Simulation summary

Within r²SCAN+rVV10, a Pd3Sn(100) [Pm-3m]/PdS2(001) [Pbca] stack is found to have a shortest interfacial contact distance of 2.28 Å and a dipole-induced potential shift at the interface of 0.249 eV.
a Ti(10-11) [P6_3/mmc]/ZrMo2O8(001) [C2/c] stack, lattice match 2 was studied in r²SCAN+rVV10, where its shortest interfacial contact distance equals 1.81 Å and its dipole-induced potential shift at the interface equals -0.905 eV.
an YP(100) [Fm-3m]/Rb2HgO2(001) [I4/mmm] stack was studied in r²SCAN+rVV10, where its shortest interfacial contact distance equals 2.42 Å and its dipole-induced potential shift at the interface equals 3.63 eV.
a Bi(0001) [R-3m]/TlBr(110) [Pm-3m] stack was studied in r²SCAN+rVV10, where its shortest interfacial contact distance equals 3.41 Å and its dipole-induced potential shift at the interface equals -0.0962 eV.
Within r²SCAN+rVV10, I4/mmm KAgO(101) on Cmc21 Si2N2O(100) is found to have a shortest interfacial contact distance of 1.58 Å.
Within r²SCAN+rVV10, a Nb(110) [Im-3m]/Ta2O5(100) [C2/c] stack, lattice match 2 is found to have a shortest interfacial contact distance of 2.13 Å and a dipole-induced potential shift at the interface of 0.145 eV.
a MoSi2(001) [I4/mmm]/AgGaS2(110) [I-42d] stack was studied in r²SCAN+rVV10, where its shortest interfacial contact distance equals 2.20 Å and its dipole-induced potential shift at the interface equals -0.327 eV.
Within r²SCAN+rVV10, a Co(100) [Fm-3m]/NdAlO3(01-12) [R-3c] stack is found to have a shortest interfacial contact distance of 2.01 Å.
Within r²SCAN+rVV10, Fd-3m ScNi2(100) on Fm-3m Cs2PbCl6(100) is found to have a shortest interfacial contact distance of 2.26 Å and a dipole-induced potential shift at the interface of -0.560 eV.
Within r²SCAN+rVV10, a Nb(100) [Im-3m]/InGaO3(10-12) [P6_3/mmc] stack is found to have a shortest interfacial contact distance of 1.96 Å and a dipole-induced potential shift at the interface of -2.11 eV.
a Nb(100) [Im-3m]/GeS2(001) [P2_1/c] stack was studied in r²SCAN+rVV10, where its shortest interfacial contact distance equals 2.39 Å and its dipole-induced potential shift at the interface equals -1.54 eV.
a TiSi2(010) [Cmcm]/Ca4Bi2O(001) [I4/mmm] stack was studied in r²SCAN+rVV10, where its shortest interfacial contact distance equals 2.91 Å and its dipole-induced potential shift at the interface equals 0.826 eV.
C2/m NbSb2(20-1) on F-43m ZnS(110) was studied in r²SCAN+rVV10, where its shortest interfacial contact distance equals 2.63 Å and its dipole-induced potential shift at the interface equals -0.309 eV.
a NdS(100) [Fm-3m]/IrP3(100) [Im-3] stack was studied in r²SCAN+rVV10, where its shortest interfacial contact distance equals 2.90 Å and its dipole-induced potential shift at the interface equals -2.84 eV.
an Ag(100) [Fm-3m]/LaCuOSe(102) [P4/nmm] stack was studied in r²SCAN+rVV10, where its shortest interfacial contact distance equals 2.30 Å and its dipole-induced potential shift at the interface equals 0.829 eV.
an Ag(110) [Fm-3m]/BaZnF4(010) [Cmc2_1] stack was studied in r²SCAN+rVV10, where its shortest interfacial contact distance equals 2.39 Å and its dipole-induced potential shift at the interface equals 0.868 eV.
Within r²SCAN+rVV10, an Au(100) [Fm-3m]/AgAlSe2(110) [I-42d] stack, lattice match 3 is found to have a shortest interfacial contact distance of 2.47 Å and a dipole-induced potential shift at the interface of 0.00336 eV.
a Zr9S2(110) [I4_1/amd]/Ca3GeO(100) [Imma] stack was studied in r²SCAN+rVV10, where its shortest interfacial contact distance equals 2.21 Å and its dipole-induced potential shift at the interface equals 1.58 eV.
a CuBr(110) [F-43m]/InP(100) [F-43m] stack, lattice match 2 was studied in r²SCAN+rVV10, where its shortest interfacial contact distance equals 2.14 Å.
an InN(0001)B [P6_3mc]/V2O5(001) [P2_1/m] stack, lattice match 2 was studied in r²SCAN+rVV10, where its shortest interfacial contact distance equals 2.23 Å.
Within r²SCAN+rVV10, a Ta5N6(0001) [P6_3/mcm]/GaSb(111)A [F-43m] stack is found to have a shortest interfacial contact distance of 2.81 Å and a dipole-induced potential shift at the interface of 0.122 eV.
Within r²SCAN+rVV10, an YGe3(010) [Cmcm]/BP(110) [F-43m] stack, lattice match 2 is found to have a shortest interfacial contact distance of 2.04 Å and a dipole-induced potential shift at the interface of -0.483 eV.
a Nb(110) [Im-3m]/BaSi2O5(100) [Pnma] stack was studied in r²SCAN+rVV10, where its shortest interfacial contact distance equals 2.19 Å and its dipole-induced potential shift at the interface equals 3.90 eV.
Within r²SCAN+rVV10, I4/mcm Nb5Ge3(110) on F-43m AlSb(110) is found to have a shortest interfacial contact distance of 2.49 Å and a dipole-induced potential shift at the interface of -0.496 eV.
Within r²SCAN+rVV10, a HfTe3(001) [P2_1/m]/CaH2(011) [Pnma] stack is found to have a shortest interfacial contact distance of 2.98 Å and a dipole-induced potential shift at the interface of -0.172 eV.
Within r²SCAN+rVV10, an Al(110) [Fm-3m]/Mg2Si(111) [Fm-3m] stack is found to have a shortest interfacial contact distance of 2.65 Å and a dipole-induced potential shift at the interface of 1.16 eV.
P63/mmc Zr3Al3C5(0001) on C2/m Zn2V2O7(110) was studied in r²SCAN+rVV10, where its shortest interfacial contact distance equals 1.79 Å and its dipole-induced potential shift at the interface equals -2.68 eV.
Within r²SCAN+rVV10, an Al(111) [Fm-3m]/BiGaO3(100) [Pcca] stack, lattice match 3 is found to have a shortest interfacial contact distance of 1.78 Å and a dipole-induced potential shift at the interface of 0.824 eV.
Within r²SCAN+rVV10, a Bi(0001) [R-3m]/MgAl2O4(111) [Fd-3m] stack is found to have a shortest interfacial contact distance of 2.21 Å and a dipole-induced potential shift at the interface of 2.23 eV.
a Nb3Ge(100) [Pm-3n]/Bi2TeO6(010) [Cmce] stack was studied in r²SCAN+rVV10, where its shortest interfacial contact distance equals 1.93 Å and its dipole-induced potential shift at the interface equals -1.71 eV.
a Ra(110) [Im-3m]/Si2N2O(110) [Cmc2_1] stack was studied in r²SCAN+rVV10, where its shortest interfacial contact distance equals 2.70 Å and its dipole-induced potential shift at the interface equals -1.93 eV.
an Al(100) [Fm-3m]/SiS2(010) [Ibam] stack was studied in r²SCAN+rVV10, where its shortest interfacial contact distance equals 3.36 Å and its dipole-induced potential shift at the interface equals 0.195 eV.